First-principles data

| Compound | System | Method | Remark | Permeation activation energy EP (maximum along the most favorable pathway through the glass, measured from the free gas) [eV] | Bottleneck energy of the easiest diffusion path through the glass, relative to the most stable site [eV] | ZPE correction to the activation energy of permeation [eV] |
|---|---|---|---|---|---|---|
| amorphous Ta2O5 | one Kr atom, at one cell's bottleneck, in a ring of 6 Ta and 6 O atoms, centred 1.66 Å from the nearest atom of the undisturbed glass, closest contact Kr to O 2.50 Å | r2SCAN+rVV10 | not checked against measurements; a learned potential made the glass; bonds of the glass change; one of the path's saddles is unconfirmed, so the barrier may be too low | 4.65 | 3.54 | 0.02 |